Task: estimate the RPBE//rev-vdW-DF2 result for the reaction Rh(EtCp)* + H* → Rh* + EtCpH* on Rh(111) (EtCpH: 1-ethylcyclopentadiene) (remark: this method puts whole depositions too far uphill).
Answer: reaction energy for separately adsorbed reactants and products 1.41 eV

Task: estimate the rev-vdW-DF2 result for the reaction Ru(C2H5)(Cp)* → Ru(C2H5)* + (Cp)* on Ru(10-11) (remark: this method puts whole depositions too far uphill).
Answer: reaction energy for separately adsorbed reactants and products -0.72 eV